Ni2Pt3Cu (P4/mmm) by r2SCAN → (ρλ)_max (worst transport axis) 9.72 ×10⁻¹⁶ Ω m², spin polarization P of the electric current 36 %
NdYb3S6 (P21/m) by r2SCAN+rVV10 → (ρλ)_max (worst transport axis) 240 ×10⁻¹⁶ Ω m²
La16Mg3Ni4Al (R3m) by r2SCAN → (ρλ)_max (worst transport axis) 45.4 ×10⁻¹⁶ Ω m²
Ca2AuAl (P21/m) by r2SCAN → (ρλ)_max (worst transport axis) 41.3 ×10⁻¹⁶ Ω m²